Task: estimate the r²SCAN+D3(BJ) result for Ta2W3S10 (space group P1).
Answer: density of states within about 0.4 eV of the Fermi level 0.303 states/eV per atom

Q: What does r²SCAN give for a Nb dopant on a Cu site in trigonal Cu₂Al₃ (space group P3̄m1) (1 in 18)?
A: The density of states within about 0.4 eV of the Fermi level is 0.258 states/eV per atom.

Q: What does LDA give for orthorhombic Hf₄Zn (space group Fmmm)?
A: The density of states within about 0.4 eV of the Fermi level is 1.085 states/eV per atom.

Q: What does HSE06 give for an Ag dopant on an In site in rhombohedral Zr₂InC (space group R3̄m) (1 in 7)?
A: The density of states within about 0.4 eV of the Fermi level is 0.315 states/eV per atom.

Q: What does OFR2 give for a Pb dopant on a Sn site in rhombohedral Mg₄Au₂Sn (space group R3̄m) (1 in 4)?
A: The density of states within about 0.4 eV of the Fermi level is 0.332 states/eV per atom.

Task: estimate the r²SCAN+SOC result for a neutral vacant As site in orthorhombic Sc₅Pd₂As (space group Fmmm) (32-atom cell).
Answer: density of states within about 0.4 eV of the Fermi level 0.876 states/eV per atom

Q: What does r²SCAN give for a neutral vacant Si site in orthorhombic Ca₅Si₂Bi (space group Fmmm) (32-atom cell)?
A: The density of states within about 0.4 eV of the Fermi level is 0.386 states/eV per atom.

Task: estimate the r²SCAN result for orthorhombic Ta₂Pd (space group Fmmm).
Answer: density of states within about 0.4 eV of the Fermi level 0.747 states/eV per atom

Q: What does r²SCAN+SOC give for a neutral vacant Ge site in skutterudite ThPt₄Ge₁₂ (34-atom cell)?
A: The density of states within about 0.4 eV of the Fermi level is 0.377 states/eV per atom.

Task: estimate the HSEsol result for Sc6As2Te3Se (space group C2/m).
Answer: density of states within about 0.4 eV of the Fermi level 0.388 states/eV per atom

Q: What does PBEsol give for a Ga dopant on an In site in rhombohedral Ni₃Au₂In₂ (space group R3̄m) (12.5% Ga)?
A: The density of states within about 0.4 eV of the Fermi level is 0.590 states/eV per atom.

Q: What does r²SCAN+rVV10 give for a Pb dopant on an Al site in rhombohedral Mo₃Co₃Al₂ (space group R32) (1 in 8)?
A: The density of states within about 0.4 eV of the Fermi level is 0.870 states/eV per atom.

Task: estimate the PBEsol result for Si substituting for Ge in La4GeAs2 (space group I-42d) (1 in 4).
Answer: density of states within about 0.4 eV of the Fermi level 0.782 states/eV per atom

Task: estimate the r²SCAN+rVV10 result for a neutral vacant S site (site 4 of 4) in hexagonal TaNb₂MoS₈ (space group P6̄m2) (48-atom cell).
Answer: density of states within about 0.4 eV of the Fermi level 0.299 states/eV per atom, spin polarisation near the Fermi level -32.92 %, net spin moment of the cell 6.515 μB and largest spin moment on one atom 0.491 μB

Q: What does r²SCAN give for a neutral Ca antisite on the Mg site (site 4 of 5) in tetragonal CaMg₁₄Zr (space group P4/mmm) (32-atom cell)?
A: The density of states within about 0.4 eV of the Fermi level is 0.559 states/eV per atom.

Task: estimate the HSE06 result for a Ta dopant on a Nb site in hexagonal TiNbGaC (space group P6̄m2) (1 in 8).
Answer: density of states within about 0.4 eV of the Fermi level 0.237 states/eV per atom

Task: estimate the r²SCAN+rVV10 result for a La dopant on a Sr site in monoclinic SrYNi₂Ge₄ (space group C2) (1 in 4).
Answer: density of states within about 0.4 eV of the Fermi level 0.387 states/eV per atom

Q: What does r²SCAN give for a Br dopant on a S site in trigonal HfZrCS (space group P3̄m1) (1 in 8)?
A: The density of states within about 0.4 eV of the Fermi level is 0.248 states/eV per atom.

Q: What does rVV10 give for a vanadium dopant on a Hf site in cubic HfFe₄Pt (space group F4̄3m) (1 in 4) (remark: doubtful)?
A: The density of states within about 0.4 eV of the Fermi level is 0.995 states/eV per atom, the spin polarisation near the Fermi level is -13.67 %, the net spin moment of the cell is 27.9 μB and the largest spin moment on one atom is 1.892 μB.

Task: estimate the r²SCAN result for a neutral Zn-on-Al antisite (13-fold site) in FeZn2Al6 (space group P-62m) (27-atom cell).
Answer: density of states within about 0.4 eV of the Fermi level 0.390 states/eV per atom

Task: estimate the rVV10 result for Nb2MoVS8 (space group Pmm2).
Answer: density of states within about 0.4 eV of the Fermi level 0.490 states/eV per atom, spin polarisation near the Fermi level -14.18 % and largest spin moment on one atom 1.012 μB

Q: What does r²SCAN give for Bi substituting for Sb in Cu3SbSe4 (space group I-42m) (1 in 4)?
A: The density of states within about 0.4 eV of the Fermi level is 0.402 states/eV per atom.

Q: What does HSE06 give for a neutral Ga vacancy (next to 1 N) in Ga5NAs4 (space group Imm2) (30-atom cell)?
A: The density of states within about 0.4 eV of the Fermi level is 0.206 states/eV per atom.

Task: estimate the r²SCAN+D3(BJ) result for a P dopant on a C site (site 1 of 2) in triclinic Ti₂CN (space group P1̄) (1 in 6).
Answer: density of states within about 0.4 eV of the Fermi level 0.333 states/eV per atom